DFT results

Crystal	Space group	Method	Result
Dy₂B₄C	Immm	r²SCAN	mean Bader charge (Dy) 1.63 e; mean Bader charge (B) -0.19 e; mean Bader charge (C) -2.51 e
Rh₅Zn₄Ge	P4/mmm	r²SCAN	mean Bader charge (Rh) -0.48 e; mean Bader charge (Zn) 0.47 e; mean Bader charge (Ge) 0.55 e
ThSc₃Ru₄	R-3m	r²SCAN	mean Bader charge (Th) 1.18 e; mean Bader charge (Sc) 1.52 e; mean Bader charge (Ru) -1.44 e
NiCoGeO₄	Imma	r²SCAN+U	mean Bader charge (Ni) 1.35 e; mean Bader charge (Co) 1.42 e; mean Bader charge (Ge) 2.43 e; mean Bader charge (O) -1.30 e
CaCu₂In₃	Cmcm	r²SCAN	mean Bader charge (Ca) 1.38 e; mean Bader charge (Cu) -0.34 e; mean Bader charge (In) -0.23 e
ScZnSn	P6₃/mmc	r²SCAN	mean Bader charge (Sc) 1.36 e; mean Bader charge (Zn) -0.34 e; mean Bader charge (Sn) -1.02 e
Ca₂Ag₃Ge₂	C2/m	r²SCAN	mean Bader charge (Ca) 1.39 e; mean Bader charge (Ag) -0.43 e; mean Bader charge (Ge) -0.75 e
SrSnO₃	C2/m	r²SCAN	mean Bader charge (Sr) 1.61 e; mean Bader charge (Sn) 2.52 e; mean Bader charge (O) -1.38 e
Cu₃Ni₃Te₈	R-3m	r²SCAN	mean Bader charge (Cu) 0.19 e; mean Bader charge (Ni) 0.17 e; mean Bader charge (Te) -0.13 e
SrAg₂Au	R3m	r²SCAN	mean Bader charge (Sr) 1.44 e; mean Bader charge (Ag) -0.28 e; mean Bader charge (Au) -0.88 e
CaAu₃Si₂	C2/m	r²SCAN	mean Bader charge (Ca) 1.46 e; mean Bader charge (Au) -0.84 e; mean Bader charge (Si) 0.53 e
CoPTe	Pca2₁	r²SCAN	mean Bader charge (Co) 0.22 e; mean Bader charge (P) -0.27 e; mean Bader charge (Te) 0.04 e
CeIrI	P-3m1	r²SCAN+rVV10	mean Bader charge (Ce) 1.67 e; mean Bader charge (Ir) -1.01 e; mean Bader charge (I) -0.66 e
Y₄Au₉Al₁₃	P-6m2	r²SCAN	mean Bader charge (Y) 1.76 e; mean Bader charge (Au) -3.20 e; mean Bader charge (Al) 1.68 e
La₆Ru₂Sn	C2/m	r²SCAN	mean Bader charge (La) 0.85 e; mean Bader charge (Ru) -1.64 e; mean Bader charge (Sn) -1.80 e
Sr₃PdIn₂	Pnma	r²SCAN	mean Bader charge (Sr) 1.30 e; mean Bader charge (Pd) -1.35 e; mean Bader charge (In) -1.27 e